* Si (silicon), divacancy (V2), minimum-energy configuration at every charge state: HSE (remark: the spin is unsure; a charge isn't stable at this strain) defect level (0/-1) above E_v with -2% biaxial strain in the (001) plane, in the energetically preferred orientation 0.950 eV